{"formula": "Sb2CuTe4", "sg": "#156", "case": "in the unit cell of Sb2AgTe4", "xc": "r2SCAN+rVV10", "mean nearest-neighbour distance [angstrom]": 2.812, "mean distance d_avg of the 4 nearest atoms from the Cu site [angstrom]": 2.556}
{"formula": "HfTi3Si2Ge2", "sg": "#6", "case": "uniaxially strained by +1.5% along [001], zero transverse strain", "xc": "r2SCAN", "mean nearest-neighbour distance [angstrom]": 2.553, "minimum first-shell coordination distance d_min of Si [angstrom]": 2.409, "maximum first-shell bond length around silicon [angstrom]": 2.804}
{"formula": "Au6Cd", "sg": "#148", "case": "in the unit cell of Au6Ga", "xc": "PBEsol", "mean nearest-neighbour distance [angstrom]": 2.758, "mean distance d_avg of the 8 nearest atoms from the Cd site [angstrom]": 2.822}
{"formula": "hexagonal MoSi2", "case": "uniaxially strained by +3% along [0001], zero transverse strain", "xc": "HSE06", "mean nearest-neighbour distance [angstrom]": 2.602, "minimum first-shell coordination distance d_min of Mo [angstrom]": 2.612, "maximum first-shell bond length around molybdenum [angstrom]": 2.660}
{"formula": "YNiGe2", "sg": "#63", "case": "+3% (010) biaxial strain, out-of-plane dimension fixed", "xc": "r2SCAN", "mean nearest-neighbour distance [angstrom]": 2.545, "minimum first-shell coordination distance d_min of Ge [angstrom]": 2.314, "maximum first-shell bond length around germanium [angstrom]": 2.543}
{"formula": "Cu2Ni3Sn2", "sg": "#8", "case": "shear strain of +1.5% between the [100] and [010] directions", "xc": "r2SCAN", "mean nearest-neighbour distance [angstrom]": 2.455, "minimum first-shell coordination distance d_min of Ni [angstrom]": 2.402, "maximum first-shell bond length around nickel [angstrom]": 2.655}
{"formula": "ZrCu3S4", "sg": "P-43m", "case": "on the lattice of ZrAg3S4", "xc": "r2SCAN", "mean nearest-neighbour distance [angstrom]": 2.459, "mean distance d_avg of the 4 nearest atoms from the Cu site [angstrom]": 2.568}
{"formula": "Ti5Mo3C2N2", "sg": "#5", "case": "shear strain of +2.25% between the [100] and [010] directions", "xc": "r2SCAN", "mean nearest-neighbour distance [angstrom]": 2.060, "minimum first-shell coordination distance d_min of N [angstrom]": 2.031, "maximum first-shell bond length around nitrogen [angstrom]": 2.169}
{"formula": "C4H11NO2S", "sg": "#31", "case": "shear strain of +1.12% between the [100] and [001] directions", "xc": "HSE06+D3", "mean nearest-neighbour distance [angstrom]": 1.155, "minimum first-shell coordination distance d_min of H [angstrom]": 1.018, "maximum first-shell bond length around hydrogen [angstrom]": 1.091}
{"formula": "GaAl4As4Sb", "sg": "#44", "case": "+1.5% (001) biaxial strain, out-of-plane dimension fixed", "xc": "HSE06", "mean nearest-neighbour distance [angstrom]": 2.511, "minimum first-shell coordination distance d_min of As [angstrom]": 2.495, "maximum first-shell bond length around arsenic [angstrom]": 2.507}
{"formula": "ordered GaAs0.875Sb0.125", "sg": "#121", "case": "in the unit cell of In8As7Sb", "xc": "r2SCAN", "mean nearest-neighbour distance [angstrom]": 2.658, "mean distance d_avg of the 4 nearest atoms from the Ga site [angstrom]": 2.671}
{"formula": "Y4Hf2As5P", "sg": "#8", "case": "uniaxially strained by +2.4% along [010], zero transverse strain", "xc": "r2SCAN", "mean nearest-neighbour distance [angstrom]": 2.784, "minimum first-shell coordination distance d_min of Y [angstrom]": 2.842, "maximum first-shell bond length around yttrium [angstrom]": 2.921}
{"formula": "Ta7Cu6", "sg": "#166", "case": "+1.5% (0001) biaxial strain, out-of-plane dimension fixed", "xc": "r2SCAN", "mean nearest-neighbour distance [angstrom]": 2.596, "minimum first-shell coordination distance d_min of Cu [angstrom]": 2.474, "maximum first-shell bond length around copper [angstrom]": 3.046}
{"formula": "Hf6VCrMn8", "sg": "#139", "case": "in the unit cell of Ti6VCrMn8", "xc": "PBEsol", "mean nearest-neighbour distance [angstrom]": 2.490, "average distance from the Hf site to its first coordination shell [angstrom]": 2.669}
{"formula": "purple plague (AuAl2)", "case": "shear strain of +4.5% between the [001] and [110] directions", "xc": "r2SCAN", "mean nearest-neighbour distance [angstrom]": 2.581, "minimum first-shell coordination distance d_min of Au [angstrom]": 2.581, "maximum first-shell bond length around gold [angstrom]": 2.620}
{"formula": "SbB3P3As", "sg": "#8", "case": "in the unit cell of AlB3P3As", "xc": "r2SCAN", "mean nearest-neighbour distance [angstrom]": 2.059, "mean distance d_avg of the 4 nearest atoms from the Sb site [angstrom]": 2.503}
{"formula": "SrAu4Sb4", "sg": "#87", "case": "in the unit cell of SrAu4Bi4", "xc": "r2SCAN", "mean nearest-neighbour distance [angstrom]": 2.768, "mean distance d_avg of the 4 nearest atoms from the Sb site [angstrom]": 2.733}
{"formula": "TaO2", "sg": "#88", "case": "shear strain of +3% between the [110] and [001] directions", "xc": "HSE06", "mean nearest-neighbour distance [angstrom]": 1.974, "minimum first-shell coordination distance d_min of Ta [angstrom]": 1.946, "maximum first-shell bond length around tantalum [angstrom]": 2.157}
{"formula": "Rb2Pt3S4", "sg": "#69", "case": "-3% (001) biaxial strain, out-of-plane dimension fixed", "xc": "PBEsol", "mean nearest-neighbour distance [angstrom]": 2.577, "minimum first-shell coordination distance d_min of Rb [angstrom]": 3.434, "maximum first-shell bond length around rubidium [angstrom]": 4.461}
{"formula": "IrAuS4", "sg": "#10", "case": "+2.25% (001) biaxial strain, out-of-plane dimension fixed", "xc": "HSE06", "mean nearest-neighbour distance [angstrom]": 2.290, "minimum first-shell coordination distance d_min of Ir [angstrom]": 2.364, "maximum first-shell bond length around iridium [angstrom]": 2.396}
{"formula": "La2TiN2Se2", "sg": "#139", "case": "in the unit cell of La2ZrN2Se2", "xc": "HSE06", "mean nearest-neighbour distance [angstrom]": 2.457, "mean distance d_avg of the 4 nearest atoms from the Ti site [angstrom]": 2.140}
{"formula": "RuNi2Pt2Pd", "sg": "#123", "case": "+2% (001) biaxial strain, out-of-plane dimension fixed", "xc": "PBEsol", "mean nearest-neighbour distance [angstrom]": 2.645, "minimum first-shell coordination distance d_min of Ru [angstrom]": 2.717, "maximum first-shell bond length around ruthenium [angstrom]": 2.744}
{"formula": "Co2CuIn2", "sg": "#139", "case": "uniaxially strained by +2.4% along [100], zero transverse strain", "xc": "PBEsol", "mean nearest-neighbour distance [angstrom]": 2.626, "minimum first-shell coordination distance d_min of Co [angstrom]": 2.440, "maximum first-shell bond length around cobalt [angstrom]": 3.054}
{"formula": "scheelite-type YVO4", "sg": "I41/a", "case": "+2.4% biaxial strain in the (100) plane, other dimensions held", "xc": "HSE06", "mean nearest-neighbour distance [angstrom]": 1.830, "minimum first-shell coordination distance d_min of Y [angstrom]": 2.378, "maximum first-shell bond length around yttrium [angstrom]": 2.461}
{"formula": "Ba3Ag2Sb4", "sg": "#12", "case": "shear strain of +4.5% between the [001] and [010] directions", "xc": "r2SCAN", "mean nearest-neighbour distance [angstrom]": 3.036, "minimum first-shell coordination distance d_min of Ba [angstrom]": 3.576, "maximum first-shell bond length around barium [angstrom]": 3.881}
{"formula": "Sr3RuO6", "sg": "#12", "case": "uniaxially strained by -1.5% along [100], zero transverse strain", "xc": "r2SCAN", "mean nearest-neighbour distance [angstrom]": 2.084, "minimum first-shell coordination distance d_min of Sr [angstrom]": 2.395, "maximum first-shell bond length around strontium [angstrom]": 2.560}
{"formula": "Ti6N6TeS2", "sg": "#162", "case": "in the unit cell of Zr6N6TeS2", "xc": "PBEsol", "mean nearest-neighbour distance [angstrom]": 2.171, "mean distance d_avg of the 4 nearest atoms from the Ti site [angstrom]": 2.074}
{"formula": "C4H6Cl10Ge4", "sg": "P-1", "case": "+1% uniaxial strain along [010], other dimensions held", "xc": "HSE06+D3", "mean nearest-neighbour distance [angstrom]": 1.669, "minimum first-shell coordination distance d_min of C [angstrom]": 1.093, "maximum first-shell bond length around carbon [angstrom]": 1.097}
{"formula": "TlCu3Se2", "sg": "C2/m", "case": "+3% biaxial strain in the (001) plane, other dimensions held", "xc": "HSE06", "mean nearest-neighbour distance [angstrom]": 2.581, "minimum first-shell coordination distance d_min of Se [angstrom]": 2.409, "maximum first-shell bond length around selenium [angstrom]": 2.847}
{"formula": "Ti3Co2Cu", "sg": "#123", "case": "shear strain of +2.25% between the [001] and [100] directions", "xc": "r2SCAN", "mean nearest-neighbour distance [angstrom]": 2.550, "minimum first-shell coordination distance d_min of Co [angstrom]": 2.533, "maximum first-shell bond length around cobalt [angstrom]": 2.591}
{"formula": "TiMoCN", "sg": "#160", "case": "in the unit cell of TiZrCN", "xc": "r2SCAN", "mean nearest-neighbour distance [angstrom]": 2.199, "mean distance d_avg of the 6 nearest atoms from the Mo site [angstrom]": 2.263}
{"formula": "ordered Cs0.4Na0.6Br", "sg": "#12", "case": "in the unit cell of Rb2Na3Br5", "xc": "r2SCAN", "mean nearest-neighbour distance [angstrom]": 2.978, "mean distance d_avg of the 7 nearest atoms from the Cs site [angstrom]": 3.548}